Computed values

Task: estimate the PBEsol+U result for F<sub>5</sub>OV<sub>3</sub> (space group #12).
Answer: low-frequency dielectric constant 16.9

Task: estimate the r²SCAN result for Bi<sub>2</sub>ClEuO<sub>4</sub> (space group #123).
Answer: E above hull 0.0 meV atom⁻¹, cohesive energy (E<sub>coh</sub>) 4.44 eV/atom, mass per unit volume 8.13 g/cm3 and E<sub>form</sub> (SOC) -1.916 eV/atom

Q: What does HSE06 + SOC give for CRu<sub>3</sub>Zr (space group #221)?
A: The n<sub>i</sub> at 300 K is 3.4e+21 cm^-3, the n<sub>i</sub> at 600 K is 3.5e+21 cm^-3 and the n<sub>i</sub> at 900 K is 3.5e+21 cm^-3.

Q: What does r2SCAN+U and HSE06 give for vanadium dioxide (space group #1) (remark: signs depend on the cell's orientation)?
A: The piezo coefficient d11 is -3.4 pC/N, the piezo coefficient d12 is -5.0 pC/N, the piezo coefficient d13 is 1.9 pC/N, the piezo coefficient d14 is 8.6 pC/N, the piezo coefficient d15 is 1.4 pC/N and the piezo coefficient d16 is 0.6 pC/N.

Task: estimate the r2SCAN + SOC result for p-type carriers in calcium metatantalate (space group #12).
Answer: thermopower S with 1e+18 carriers/cm³ at 600 K 774 μV K⁻¹, thermopower S with 1e+19 carriers/cm³ at 600 K 576 μV K⁻¹, thermopower S with 1e+20 carriers/cm³ at 600 K 380 μV K⁻¹ and thermopower S with 1e+21 carriers/cm³ at 600 K 202 μV K⁻¹

Task: estimate the HSE06 + SOC result for holes in K2MoO2S2 (space group C2/c).
Answer: thermopower S with 1e+18 carriers/cm³ at 300 K 648 μV K⁻¹, thermopower S with 1e+19 carriers/cm³ at 300 K 449 μV K⁻¹, thermopower S with 1e+20 carriers/cm³ at 300 K 251 μV K⁻¹ and thermopower S with 1e+21 carriers/cm³ at 300 K 69 μV K⁻¹

Q: What does HSE06 + SOC give for p-type carriers in AlO<sub>6</sub>WY (space group #163)?
A: The maximum S²σ/τ at 300 K is 22 ×10¹⁰ W/(m K² s), the maximum S²σ/τ at 600 K is 29 ×10¹⁰ W/(m K² s) and the maximum S²σ/τ at 900 K is 31 ×10¹⁰ W/(m K² s).

Task: estimate the r²SCAN result for LiAlSi4O10 (space group P2/c).
Answer: vibrational free energy at 50 K 100 meV atom⁻¹, vibrational free energy at 100 K 99 meV atom⁻¹, vibrational free energy at 200 K 92 meV atom⁻¹, vibrational free energy at 298 K 80 meV atom⁻¹, vibrational free energy at 600 K 13 meV atom⁻¹ and vibrational free energy at 1000 K -126 meV atom⁻¹